Formula	Method	Remark	Atomic adsorption energy with respect to the isolated atom (negative means binding) [eV]
Ni single adatom on one-layer WS₂, 1.5% biaxial stretch	rev-vdW-DF2	the same calculation in r2SCAN+rVV10 missed its lab check on metal adatoms; the program warned about an electronic state	-3.224
a single Fe adatom on bare ZrN(100)	r2SCAN+rVV10	this method missed its lab check on metal adatoms; the program warned about an electronic state	-3.105
isolated Co adatom on Cu(111) with 25% Ti in the top layer	PBEsol	the same calculation in r2SCAN+rVV10 missed its lab check on metal adatoms; the adatom is metastable, as it's lower once it enters or rearranges the surface; functionals disagree on its spin; the added element's arrangement is assumed	-4.243
single In adatom on 1L-WSe₂	rev-vdW-DF2	the same calculation in r2SCAN+rVV10 missed its lab check on metal adatoms	-0.941
single Nb adatom on 1L-MoSe₂	r2SCAN+rVV10	this method missed its lab check on metal adatoms	-2.172
lone Rh atom adsorbed on H-covered Si(100)-2×1 (two H per dimer, one on each Si atom)	HSE06+D3(BJ)//r2SCAN+rVV10	the same calculation in r2SCAN+rVV10 missed its lab check on metal adatoms; the adatom is metastable, as it's lower once it enters or rearranges the surface; it lies within the top layers, so is no ordinary adatom	-4.258
Bi_1 on Rh(110)	RPBE	the same calculation in r2SCAN+rVV10 missed its lab check on metal adatoms	-4.158
a single Ta adatom on Mo(110) under 1.5% of biaxial compression	PBEsol	the same calculation in r2SCAN+rVV10 missed its lab check on metal adatoms	-7.641